DFT results

## InB₃N₄ [P4̄3m, no. 215]
GFN1-xTB (tight binding) results
remark: without LO-TO splitting
highest phonon wavenumber at q = 0 (without LO–TO splitting): 892 cm^-1

## Al₃N₂As [I4̄m2, no. 119], using the Ga₃N₂As cell parameters
DFT-PBEsol results
remark: doubtful
basal-plane ρ_e-ph at 300 K: 66.12 μΩ·cm
ρ_c (phonon-limited, 300 K): 189.5 μΩ·cm
λ_ep: 0.379
conduction-electron mean free path at 300 K: 7.791 nm

## Ba2Au2CoO2Se2 [I4/mmm]
DFT-r2SCAN results
magnetization M: 0.3 μB/atom

## BiSbIn2O6 [Pmn21], -1% uniaxial strain along [001]
DFT-r2SCAN results
calculated E_g: 2.5 eV